We ran rev-vdW-DF2 on atomic H adsorbed on Ru(0001) precovered with 3.9 N per nm² (1.02 nm² cell) (remark: the search may have missed a lower arrangement of the layer) and found that its Bader net charge Q_ads is -0.22 e, its change in surface work function after adsorption is -0.01 eV and its upper end of the adsorbate's harmonic vibrational spectrum is 1178 cm⁻¹.